Calculated properties

hexagonal C1 Ge1 Sn2 [P6₃mc]
functional: PBEsol
density of states N(E) averaged over approximately EF ± 0.2 eV: 0.224 states/eV per atom

orthorhombic Ag1 Ir1 Nb1 Pt1 [Pmmm], in the unit cell of NbIrRhPt
functional: r2SCAN
density of states N(E) averaged over approximately EF ± 0.2 eV: 0.959 states/eV per atom
Fermi-surface average of vF: 3.219 10⁵ m/s
isotropically averaged Drude plasma energy: 5.167 eV
⟨ρλ⟩ (orientational average): 7.894 10⁻¹⁶ Ω m²

double perovskite Ba₂ErBiO₆, in the unit cell of Ba₂ErSbO₆
functional: PBEsol
density of states N(E) averaged over approximately EF ± 0.2 eV: 0.682 states/eV per atom
spin polarization near the Fermi level: -100 %
largest single-site spin moment (m_max): 2.865 μB

tetragonal ordered Ge₀.₇₅Sn₀.₂₅Te [I-42m], in the unit cell of Cd₃SnTe₄
functional: PBEsol
density of states N(E) averaged over approximately EF ± 0.2 eV: 0.319 states/eV per atom

rhombohedral B6 V2 W1 [R-3m]
functional: r2SCAN
density of states N(E) averaged over approximately EF ± 0.2 eV: 0.425 states/eV per atom

tetragonal Hf1 Rh2 Zn1 [P4/mmm]
functional: OFR2
density of states N(E) averaged over approximately EF ± 0.2 eV: 0.147 states/eV per atom

tetragonal Hf1 Ni2 P2 [I4/mmm]
functional: HSE06
density of states N(E) averaged over approximately EF ± 0.2 eV: 0.170 states/eV per atom
VRH shear modulus G: 73.75 GPa
VRH Young's modulus: 197.5 GPa
C11: 316.6 GPa
C12: 98.75 GPa
C13: 177.2 GPa

tetragonal Mg1 Nb1 Ni2 [P4/mmm]
functional: PBEsol
remark: doubtful
density of states N(E) averaged over approximately EF ± 0.2 eV: 0.613 states/eV per atom
Fermi-surface average of vF: 3.785 10⁵ m/s

orthorhombic Al1 B1 In2 Sb4 [Amm2]
functional: PBEsol
density of states N(E) averaged over approximately EF ± 0.2 eV: 0.067 states/eV per atom
VRH shear modulus G: 25.89 GPa
VRH Young's modulus: 66.79 GPa
Voigt-Reuss-Hill Poisson ratio ν_VRH: 0.290
Vickers hardness predicted by an empirical model: 3.909 GPa
longitudinal wave velocity of the polycrystalline aggregate: 4.001 km/s

rhombohedral C1 O3 Rb1 [R-3c], (11-20) plane strained biaxially by -3.6%, remaining dimensions unchanged
functional: r²SCAN+SOC
remark: doubtful: the average over energy may be far from the value at the Fermi level itself, and can even change the other way
density of states N(E) averaged over approximately EF ± 0.2 eV: 1.092 states/eV per atom

Zr3Nb3N4 [R32], on the lattice of Zr3Mo3N4
functional: PBEsol
density of states N(E) averaged over approximately EF ± 0.2 eV: 0.502 states/eV per atom

monoclinic C1 Ta1 Zr1 [P2₁/m]
functional: r²SCAN+SOC
density of states N(E) averaged over approximately EF ± 0.2 eV: 0.677 states/eV per atom

cubic Cr1 Cu1 Nb2 [Fm-3m]
functional: PBEsol
density of states N(E) averaged over approximately EF ± 0.2 eV: 0.863 states/eV per atom
VRH shear modulus G: 39.32 GPa
VRH Young's modulus: 110.8 GPa
C11: 245.3 GPa
C12: 182.5 GPa
C44: 45.70 GPa

monoclinic Ag1 Cu3 Ir1 [Cm]
functional: HSE12s
density of states N(E) averaged over approximately EF ± 0.2 eV: 0.393 states/eV per atom

monoclinic Pb1 Sn2 Te4 Zn1 [C2/m], in the unit cell of CdSn₂ZnTe₄
functional: HSE06
density of states N(E) averaged over approximately EF ± 0.2 eV: 0.074 states/eV per atom

Au2AgIn2Sn [P-4m2]
functional: LDA
density of states N(E) averaged over approximately EF ± 0.2 eV: 0.323 states/eV per atom

cubic Al4 Sc1 Zr1 [F-43m], in the unit cell of ScZrGa₄
functional: LDA
density of states N(E) averaged over approximately EF ± 0.2 eV: 0.381 states/eV per atom

tetragonal Ge2 La1 Pt2 [I4/mmm], in the unit cell of LaFe₂Ge₂
functional: r2SCAN
density of states N(E) averaged over approximately EF ± 0.2 eV: 0.684 states/eV per atom

ScZrP [P4/nmm], on the lattice of ScTiP
functional: HSE06
density of states N(E) averaged over approximately EF ± 0.2 eV: 0.596 states/eV per atom

orthorhombic Ta3 W1 [Cmmm]
functional: GAM
density of states N(E) averaged over approximately EF ± 0.2 eV: 1.058 states/eV per atom
Fermi-surface average of vF: 4.739 10⁵ m/s
isotropically averaged Drude plasma energy: 6.890 eV
⟨ρλ⟩ (orientational average): 6.148 10⁻¹⁶ Ω m²

tetragonal Pd2 Ti1 [I4/mmm], uniaxial strain ε = +2% along [100]
functional: r2SCAN
density of states N(E) averaged over approximately EF ± 0.2 eV: 0.554 states/eV per atom
Fermi-surface average of vF: 3.647 10⁵ m/s
uniaxial stress (tension positive): -1.970 GPa

hexagonal Mo1 Rh6 Ta1 [P-6m2]
functional: r2SCAN
density of states N(E) averaged over approximately EF ± 0.2 eV: 0.698 states/eV per atom

hexagonal Au3 Cu2 Zr3 [P-62m]
functional: PBEsol
density of states N(E) averaged over approximately EF ± 0.2 eV: 1.008 states/eV per atom
VRH shear modulus G: 49.87 GPa
VRH Young's modulus: 134.5 GPa
C11: 227.8 GPa
C12: 99.89 GPa
C13: 130.8 GPa

orthorhombic Si1 Ta1 Zr1 [Fmmm]
functional: r2SCAN
density of states N(E) averaged over approximately EF ± 0.2 eV: 0.516 states/eV per atom
isotropically averaged Drude plasma energy: 4.019 eV
⟨ρλ⟩ (orientational average): 14.71 10⁻¹⁶ Ω m²
total-energy difference E − E_P4/nmm: 48.64 meV per atom

tetragonal Al1 Ge1 W4 [I422], in the unit cell of Ta₄AlGe
functional: PBEsol
density of states N(E) averaged over approximately EF ± 0.2 eV: 0.739 states/eV per atom

trigonal F6 Nb1 Zn1 [P312]
functional: MS-PBEl
remark: doubtful: a missing or small moment may come from starting with too little spin, or none
density of states N(E) averaged over approximately EF ± 0.2 eV: 1.583 states/eV per atom

trigonal Cd3 Ga2 [P-3m1], in the unit cell of Ag₃Ga₂
functional: r2SCAN
remark: doubtful
density of states N(E) averaged over approximately EF ± 0.2 eV: 0.308 states/eV per atom

MgLaCu2Ge2 [P-3m1]
functional: PBEsol
density of states N(E) averaged over approximately EF ± 0.2 eV: 0.384 states/eV per atom
VRH shear modulus G: 54.98 GPa
VRH Young's modulus: 137.5 GPa
C11: 191.7 GPa
C12: 60.44 GPa
C13: 50.25 GPa

tetragonal Mg1 Pd6 Y1 [P4/mmm], in the unit cell of CaMgPd₆
functional: HSE06
density of states N(E) averaged over approximately EF ± 0.2 eV: 0.523 states/eV per atom

hexagonal Sn1 Zr2 [P6₃/mmc]
functional: PBEsol
remark: doubtful
density of states N(E) averaged over approximately EF ± 0.2 eV: 0.392 states/eV per atom
in-plane Drude plasma frequency: 1.539 eV
ρ0λ within the basal plane: 73.01 10⁻¹⁶ Ω m²

tetragonal Ga1 Ta1 W2 [P4/mmm], in the unit cell of TaV₂Ga
functional: MS-PBEl
density of states N(E) averaged over approximately EF ± 0.2 eV: 0.689 states/eV per atom
Fermi-surface average of vF: 3.935 10⁵ m/s

1T-SiTe2 [P-3m1], +2% uniaxial strain along [11-20]
functional: r2SCAN
density of states N(E) averaged over approximately EF ± 0.2 eV: 0.384 states/eV per atom
Fermi-surface average of vF: 5.045 10⁵ m/s